First-principles data

BaTi2AlO6 in No. 8, neutral F interstitial, 30-atom supercell, elemental reference states / DFT-HSE06 (remark: doubtful: it includes the strain energy of another functional's geometry) / formation enthalpy -1.2 eV
Pt5NiGe3 in No. 8, neutral Pt-on-Ge antisite (next to 1 Ni and 8 Pt), 27-atom supercell, elemental reference states / DFT-PBEsol / formation enthalpy 2.0 eV
Y4AsSe3 in Pm-3m, neutral Y interstitial, 32-atom cell, from the pure elements / rMS-RPBEl (remark: doubtful: it includes the strain energy of another functional's geometry) / formation enthalpy 6.1 eV
LaScAl2 in Fm-3m, neutral La-on-Al antisite, 64-atom cell, from the pure elements / DFT-HSE06 (remark: doubtful: it includes the strain energy of another functional's geometry) / formation enthalpy 1.6 eV
Nb3Ni in No. 223, neutral Nb-site vacancy, supercell size: 32 atoms, chemical potential limit: Ni-rich / DFT-PBEsol / formation enthalpy 2.4 eV
Li2S in Pnma, neutral Li vacancy (4-fold site), 48-atom cell, Li-rich / DFT-PBEsol / formation enthalpy 3.1 eV
YLuS3 in No. 63, neutral Lu self-interstitial, 30-atom supercell, elemental reference states / r²SCAN+SOC (remark: doubtful: it includes the strain energy of another functional's geometry) / formation enthalpy 2.3 eV
ScBiO3 in No. 148, neutral Sc-site vacancy, 30-atom supercell, elemental reference states / DFT-r2SCAN / formation enthalpy 10.4 eV